At the r²SCAN+rVV10, against HSE06's band edges level, H_{i} in NaDyTe2 [R-3m] (remark: 4f levels left out) shows a defect's donor level, below the conduction-band bottom of 1.13 eV, a defect's acceptor level, above the valence-band top of 0.64 eV and a defect's deepest level, from the nearer band edge of 0.64 eV.
According to DFT-HSE06, Mg3V2O8 [R-3m] has a volume of 10.9 Å³/atom.
At the vdW-DF3-opt2 level, PbSnS2 [Pm] shows a net moment of 0.00 μB/atom.
At the r²SCAN+rVV10 level, RbNbTe2 [P63/mmc] shows an energy of formation of -0.77 eV/atom.
At the DFT-r2SCAN level, Ho2Ni2Pb [Cmmm] shows an energy of formation of -0.56 eV/atom.
At the DFT-r2SCAN level, a (210)-oriented A15 Mo3Os surface shows a work function of 4.48 eV.
At the DFT-r2SCAN level, BaCu2O2 [I41/amd] shows an energy of formation of -1.50 eV/atom.
At the DFT-r2SCAN level, Ta3Co2OsN [Fd-3m] shows an energy of formation of -0.55 eV/atom.
According to r²SCAN+rVV10, In4Al4SbAs7 [P1] has a net moment of 0.00 μB/atom.
At the HSE06+D3 level, CaHfGe2Se6 [R3] shows an energy of formation of -1.02 eV/atom.
According to DFT-r2SCAN, K4In2O5 [P21/c] has an energy of formation of -1.57 eV/atom.
At the DFT-r2SCAN level, KCuHfSe3 [Cmcm] shows an energy of formation of -1.30 eV/atom.
According to DFT-r2SCAN, ZnBeO2 [Pca21] has a density of 4.90 g/cm³, an energy above competing phases of 36 meV/atom and a cohesive energy of 4.98 eV/atom.
At the DFT-r2SCAN level, a (01-12)-oriented YScSe3 surface [R3c] shows a surface energy of 0.51 J/m2.
At the DFT-r2SCAN level, Ta4WC4 [Pnma] shows a bulk modulus of 325 GPa.
According to a learned potential, in random cells that it relaxed and DFT didn't, W3TeS5 [Cm] (pair: S Te) has an ordering energy by a learned potential, in cells that it relaxed and DFT didn't of 3 meV per atom.
At the DFT-r2SCAN level, HfTiW2C4 [P-3m1] shows a density of 12.51 g/cm³, an energy above competing phases of 30 meV/atom, a cohesive energy of 7.77 eV/atom and a states at Fermi level of 0.05 per eV per atom.
According to r²SCAN+rVV10, Ag_{i} in Li3SbSe4 [Pmn21] has a volume that one added Ag atom takes up of 11.1 Å³ and a change of the cell's net moment with one Ag atom added of 0.00 μB.
According to DFT-r2SCAN, ordered Ta0.5Nb0.5B [Pmn21] has a volume of 11.3 Å³/atom.
At the r²SCAN+rVV10 level, CuMg2AlTe4 [Pc] shows an energy of formation of -0.69 eV/atom.
According to DFT-HSE06, RbPbCl3 [Pnma] has a calculated least direct gap of 3.41 eV and a calculated band gap with spin-orbit coupling of 2.35 eV.
According to DFT-r2SCAN, Ta3Ir4Ga [P2/m] has an energy of formation of -0.58 eV/atom.
At the DFT-r2SCAN level, Mg2PtGa [Fm-3m] shows a density of 7.85 g/cm³, an energy above competing phases of 193 meV/atom, a cohesive energy of 3.50 eV/atom and a states at Fermi level of 0.32 per eV per atom.
According to DFT-r2SCAN, AlSi23C23N [Pm] has a net moment of 0.00 μB/atom.